Calculated properties

1. AlN (P63mc) with C on 1.39% of the Al sites (6.7×10²⁰ cm⁻³), periodic array of neutral dopants, at the undoped r2SCAN lattice, site symmetry m, no spin-orbit coupling: r²SCAN (remark: not checked against measurements; another form is close in energy, and other methods may prefer it) theoretical centre of gravity of the lowest majority-spin impurity band in the gap above the valence-band edge 0.90 eV, theoretical lower edge of the lowest majority-spin in-gap impurity band relative to the VBM 0.89 eV, theoretical lowest spin-majority gap impurity band, upper edge above the VBM 0.92 eV, fractional occupation of the lowest-energy majority-spin impurity band in the gap 100 %, share on C of the lowest majority-spin impurity band in the gap 1 %, weight on atoms neighboring C of the lowest majority-spin impurity band in the band gap 67 %
2. intermetallic Al3Sc in Pm-3m, cubic, F–vacancy complex (F_i–V_Sc): PBEsol + defect scattering theory (remark: not checked against measurements) Δρ0/c in the dilute limit 22.3 μΩ cm per at.%
3. alpha-quartz GeO2 in P3121, Se on O's site: G0W0@r²SCAN + r²SCAN relaxation energies (remark: a charge may not be stable; the host's gap may be too narrow; not converged with the cell's size; not checked against measurements) (+/2+) charge transition level above the VBM 2.21 eV
4. alpha-Al2O3 in R-3c, rhombohedral, Y–vacancy complex (Y_Al–V_Al), charge 0, spin 1/2, about C1 symmetry, nucleus: Y with 7 O at 2.09 to 2.83 Å, part of the defect, 7.11 Å from the atom with the most spin: DD-PBE0 on HSE06 geometries (remark: a lower, rearranged state exists) net unpaired spin inside the atomic Voronoi polyhedron 0.000 electrons
5. indium zinc oxide (amorphous, 2 In per 1 Zn), In atom (bonded to 6 O at 2.09 to 2.44 Å), defect-free, quenched sample 8: HSE06 on r²SCAN geometries (remark: such values missed their lab check, which had only other elements; a learned potential made the glass) ¹¹⁵In NMR quadrupolar coupling parameter C_Q 284 MHz
6. gallium zinc oxide (amorphous, 1 Ga per 5 Zn), Zn atom (bonded to 4 O at 1.85 to 2.37 Å), defect-free, quenched sample 6: r²SCAN (remark: such values missed their lab check; a learned potential made the glass) ⁶⁷Zn C_Q -40.1 MHz, asymmetry parameter of the nuclear quadrupole interaction 0.84
7. NH2NH_ad on the rhodium (111) facet already bearing Cp ligands at a surface density of 1.3 nm⁻², 1.57 nm² cell: optB88-vdW//rev-vdW-DF2 (remark: the same calculation in rev-vdW-DF2 missed its lab check on clean surfaces) formation energy relative to NH3(g) and H2(g) 0.69 eV
8. monoclinic HfO2, Si–W complex (Si_Hf–W_Hf), charge 0, spin 1, about C1 symmetry, nucleus: Hf with 7 O at 2.03 to 2.30 Å, 3.32 Å from the atom with the most spin: HSE06 (remark: hardly checked against measurements for such a metal; the isotropic part lacks core polarization) A_iso(¹⁷⁷Hf) 9.83 MHz, ¹⁷⁷Hf anisotropic hyperfine parameter b (A∥ = a + 2b) 0.32 MHz
9. gaseous P(SH)2, name: bis(sulfanyl)phosphorus: binary-encounter-Bethe (BEB) theory on Hartree-Fock orbitals with an ωB97M-V threshold (remark: this method missed its lab check) maximum total electron-impact ionization cross section 11.6 Å²
10. zinc-blende AlP, Cu replacing Al (Cu_Al): DD-RSH-CAM (remark: a further charge may be stable; this method missed its lab check) highest thermodynamically stable charge state 0.00 e, q_min (lowest stable charge state) -2 e
11. (Ca, Ti)-codoped w-AlN with Ca on 16.7% and Ti on 16.7% of cation sites, (0001) film at 0% biaxial strain, one quasi-random Al32Ca8Ti8N48 cell, uniform polarization reversal through the layered hexagonal structure: GGA-PBEsol (remark: the same calculation in r2SCAN+rVV10 missed its lab check; real films switch at far lower fields) Ec (intrinsic, max. path slope, forward) 27.8 MV/cm, intrinsic Ec from the steepest slope of the path (backward) 26.2 MV/cm
12. In-Ga-Zn oxide (amorphous, 5:1:3 metal atomic ratio), O atom (bonded to 1 In and 2 Zn; 2.78 Å from the defect) at two interstitial H from a split H2 (charge 0; as one H on metal and a hydroxyl; the metals nearest to either H are Zn at 1.7 Å, Zn at 2.0 Å, In at 2.5 Å, In at 2.6 Å and In at 2.6 Å): HSE06 on r²SCAN geometries (remark: such values missed their lab check; a learned potential made the glass) electric quadrupole coupling constant C_Q of the O-17 nucleus 3.77 MHz
13. Sr single atom on a free-standing 1H-MoTe2 monolayer with a single O-for-Te substitution in the top Te layer, where it lands from above: r²SCAN+rVV10 Bader charge of Sr 1.55 e, local magnetic moment on the Sr atom from Hirshfeld partitioning 0.00 μB, net spin moment 0.0 μB, d_min(Sr–O) 2.21 Å, d_min(Sr–Te) 3.37 Å, d_min(Sr–Mo) 3.54 Å
14. phosphosilicate glass with one P to eight Si (modelled as Si32P4O74), reaction P-O + H2S → P-SH + H-O of one molecule with one P-O bond, at one 1.56 Å bond picked as typical, with the attacked P bonded to 4 O, and the leaving O to 1 P and 1 Si at an angle of 153° to the bond: r²SCAN+rVV10 (remark: this method missed its lab check on reaction energies; the glass is a bond-switching model) change in Gibbs free energy on reaction at 1 bar per gaseous species and 25 °C 1.40 eV, change in Gibbs free energy on reaction at 1 bar per gaseous species and 400 °C 2.05 eV, change in Gibbs free energy on reaction at 1 bar per gaseous species and 900 °C 2.88 eV
15. pseudomorphic AlAs on GaAs(001), mean line of the regular Ga atoms inside the GaAs in a stack: PBEsol on HSE06 geometries (remark: one small model of the interface) spread (standard deviation) of initial-state 2p core-level shifts among gallium atoms 0.00 eV
16. In-Ga-Zn oxide (amorphous, 4:1:1 metal atomic ratio), O vacancy with one H 2.9 Å away (charge 0; as H on metal; the missing O was bonded to 3 In and 1 Zn; the metals nearest to the vacant site are In at 2.1 Å, In at 2.2 Å, Zn at 2.3 Å, In at 2.3 Å and In at 3.6 Å): r²SCAN (remark: not checked against measurements; a learned potential made the glass; it may ionize in a larger cell; this form is never the stable one in HSE06) rms width of the whole ESR spectrum from In, Ga and H hyperfine coupling 291.6 mT, root-mean-square width of the entire electron spin resonance spectrum arising from indium, gallium and hydrogen hyperfine interactions (neglecting the nucleus that broadens it most) 58.1 mT, spin-density participation ratio normalised to a cell of about 170 atoms 0.084
17. second transition state in the aqueous oxidation of the Si-H bond of Si(OH)-H on an edge of a ten-atom cage cut from silicon and capped with H, as on a (100) face (a cluster model of silicon) by peracetic acid with HF, 3 further explicit waters, etchant at 1 mol/L, its parts already together, multistep oxidation; at this point: H-O forms, Si-H breaks, O-O breaks and 4 H transfers: B3LYP-D4/C-PCM length of the Si–H bond to the leaving group 1.586 Å, absolute value of the imaginary frequency 571 cm-1
18. aluminum (110) (clean starting surface, added chlorine coverage 4.4 nm⁻²), recoil ejection of Cl from the surface, kick along the outward normal to the Cl atom, which has 1 Cl-Al bond to the surface and is outermost, 0.90 nm² cell at 0 K: r²SCAN molecular dynamics (remark: not checked against measurements) est. post-escape outward K.E. of Cl (recoil energy 4.973 eV) 0.04 eV, est. post-escape outward K.E. of Cl (recoil energy 5.577 eV) 0.95 eV
19. clean (100)-oriented TiN surface, C atom (bonded to H, 2 C and Ru; one of 5 alike) of intact adsorbed RuCpEt(CO)2, coverage 0.86 per nm²: PBEsol ΔSCF on r²SCAN+rVV10 geometries (remark: its lab check passed, but had no case like this; the hole is probably overscreened in this small cell; a charge-transfer final state, so the main line may lie higher) BE(C 1s) relative to the Fermi edge with single-line experimental calibration 285.58 eV
20. gas-phase oxygen transfer Ir(Me-amd)(CO) + N2O → IrO(Me-amd)(CO) + N2, Me-amd: N,N'-dimethylacetamidinate: PBE0-D3(BJ)//ωB97X-D3(BJ) (remark: the same calculation in ωB97M-V missed its lab check on activation energies; strong spin-orbit coupling is left out; a far lower saddle may exist) ΔH‡ (298 K, singlet path, vs. separated reactants) -0.2 kJ mol⁻¹
21. polar orthorhombic (Pca21) Hf0.5Zr0.5O2 with La on 6.25% of the cation sites and Cl on 3.12% of the anion sites, stress-free, one quasi-random Hf15Zr15La2O62Cl2 cell, single domain, axis 1 the long one and 3 along the polarization as counted from fluorite: r²SCAN (remark: not checked against measurements) elastic constant C11 326 GPa, elastic constant C22 344 GPa, elastic constant C33 345 GPa, elastic constant C23 115 GPa, elastic constant C13 90 GPa, elastic constant C12 129 GPa
22. unfunctionalized RuO2(110), ordered monolayer of the thiol C4H10S (R-SH → RS* + H*, R = butyl, H* on a surface anion), 3.4 molecules per nm², 2 per cell: rev-vdW-DF2 (remark: not checked against measurements; r2SCAN+rVV10's magnetism here may be an artefact; without spin, though the layer may be magnetic) ΔE_rxn per molecule (vs uncoated surface + gas, negative if favourable) -2.33 eV, area-normalized reaction energy with respect to the uncoated substrate and the vapor (negative values favorable) -7.9 eV/nm²
23. gas-phase reaction Hf(MeCp)2(CH3)2 + Si(OH)2(OSiH3)2 → Hf(OSi(OH)(OSiH3)2)(MeCp)2(CH3) + CH4, second reactant: a molecular model of a geminal silanol; surface modeled: silica: PBE0-D3(BJ)//ωB97X-D3(BJ) (remark: not checked against measurements) ΔH‡ (298 K, singlet path, vs. separated reactants) -4.7 kJ mol⁻¹
24. Ge dangling bond (backed by two Si and one Ge) with P in place of the Ge near the interface of SiO2 on relaxed Si0.5Ge0.5(001), 0.5 Å into the Si0.5Ge0.5 from interface 2: r²SCAN (remark: one site in one model; shallow levels aren't counted) charge state stable throughout the band gap of Si0.5Ge0.5 0.00 e